DFT results

According to r2SCAN meta-GGA, TiZrPb₂O₆ in P4mm ((001) in-plane biaxial strain of +2.4%, no out-of-plane cell relaxation) has a harmonic mean of the directional hole effective masses of 0.625 mₑ.
According to GFN1-xTB (tight binding), HfSi₅N₈ in R3̄m has a harmonic mean of the directional hole effective masses of 1.025 mₑ.
According to DFT (PBEsol), Al₂BiLaO₆ in P4/nbm has a harmonic mean of the directional hole effective masses of 1.020 mₑ and an energy relative to the I4̄2m ordering of 3.734 meV per atom.
At the GLLB-SC level, Ge₂SSe in P2₁/m (uniaxial strain ε = -2.4% along [100]) shows a harmonic mean of the directional hole effective masses of 0.567 mₑ.
According to DFT (PBEsol), In₃AlP₄ in P4̄3m (uniaxial strain ε = +1% along [110]) has a harmonic mean of the directional hole effective masses of 0.227 mₑ, a strain energy per atom of 0.699 meV per atom and an axial stress under uniaxial loading (tensile positive) of 0.928 GPa.
According to DFT (PBEsol), scheelite-type HfGeO₄ (ε_biax = +1.5% in the (001) plane) (remark: doubtful) has a harmonic mean of the directional hole effective masses of 0.879 mₑ and a strain energy per atom of 6.603 meV per atom.
At the DFT-LDA level, AlBiO₃ in R3m shows a harmonic mean of the directional hole effective masses of 1.408 mₑ.
According to r2SCAN meta-GGA, Ge3SiO8 in Cmmm (+0.5% biaxial strain in the (100) plane) has a harmonic mean of the directional hole effective masses of 1.297 mₑ, a strain energy per atom of 0.822 meV per atom and a mean in-plane stress (negative in compression) of 3.522 GPa.
At the PBE+D3(BJ) level, InB₅N₆ in Amm2 (remark: doubtful) shows a harmonic mean of the directional hole effective masses of 0.837 mₑ.
At the WC level, Li16Ta2P8O in R-3 shows a harmonic mean of the directional hole effective masses of 1.128 mₑ.
At the PBE+D3(BJ) level, Ga₄In₄SSe₇ in P3m1 ((0001) in-plane biaxial strain of +1.5%, no out-of-plane cell relaxation) (remark: doubtful: the gap is so narrow that the bands may be inverted) shows a harmonic mean of the directional hole effective masses of 0.154 mₑ.
According to DFT (PBEsol), ZrHfGe₂O₈ in I4̄ (remark: doubtful) has a harmonic mean of the directional hole effective masses of 1.428 mₑ.
At the DFT (PBEsol) level, SnZnMgSe₄ in I4̄ (applied [001]–[100] shear of +1.5%) shows a harmonic mean of the directional hole effective masses of 0.373 mₑ, a strain energy per atom of 0.463 meV per atom and a shear stress σs of 0.373 GPa.
At the DFT (PBEsol) level, PbBa₂P₂ in Cmc2₁ (remark: doubtful: the gap is so narrow that the bands may be inverted) shows a harmonic mean of the directional hole effective masses of 0.264 mₑ.
At the DFT-LDA level, MgInGaO4 in Imma shows a harmonic mean of the directional hole effective masses of 1.306 mₑ.
According to DFT (PBEsol), a sheet of SnGeBi4Te8 (+1.2% biaxial strain in its plane) (remark: doubtful) has a harmonic mean of the directional hole effective masses of 0.569 mₑ.